{"formula": "MnI3", "sg": "P63/mcm, hexagonal", "case": "spins up-up-down-down", "xc": "BEEF-vdW", "magnetic moment per atom [μB per atom]": 0.00}
{"formula": "Al2Ir2FeMnTa2", "sg": "P-4m2, tetragonal", "xc": "HSE12", "magnetic moment per atom [μB per atom]": 0.13}